{"compound": "β-Ga₂O₃", "system": "substitutional W impurity at the Ga site (W_Ga), charge 0, spin 3/2, on the Ga site with 6 O at a mean 2.00 Å, about Cs symmetry, nucleus: O with 2 Ga at 1.82 Å and 1 W at 2.07 Å, 2.07 Å from the atom with the most spin", "method": "HSE06", "local p-channel spin population (PAW-sphere projection) [electrons]": 0.027}
{"compound": "gaseous Re(NMe2)", "system": "name: (dimethylamido)rhenium", "method": "binary-encounter-Bethe (BEB) theory on G0W0 levels//ωB97X-D3(BJ)", "remark": "not checked against measurements", "electron-impact TICS at 50 eV [Å²]": 16.0, "electron-impact TICS at 70 eV [Å²]": 16.3, "electron-impact TICS at 100 eV [Å²]": 15.5, "electron-impact TICS at 200 eV [Å²]": 12.0, "electron-impact TICS at 500 eV [Å²]": 6.96, "electron-impact TICS at 1000 eV [Å²]": 4.20}
{"compound": "Si(110) slab with every first-layer Si singly terminated by H", "system": "O atom (in OH; bonded to H, and to Si of the surface; donating an H bond to O; one of 2 alike) of reacted H2O2 (split into 2 × OH (on Si)), surface coverage 0.80 nm⁻²", "method": "HSE06 ΔSCF on r2SCAN+rVV10 geometries", "remark": "not checked against measurements; other products may be lower", "shift in oxygen 1s binding energy from that of oxygen bonded to hydrogen and oxygen in H₂O₂ vapor [eV]": -4.56}
{"compound": "hydroxylated α-cristobalite SiO₂(101) (single silanols, 4.9 OH/nm²)", "system": "band of the torsion of OH bonded to Si (one mode per cell) at the reacting site before the step O-MoCl4* + BEt3 → O-MoEtCl3* + BEt2Cl (earlier: MoCl5 binds at O-H and loses Cl as HCl), 1.6 nm² surface cell", "method": "rev-vdW-DF2", "remark": "not checked against measurements", "absolute IR intensity A per cell (E-field perpendicular to the surface) [km/mol]": 0.0}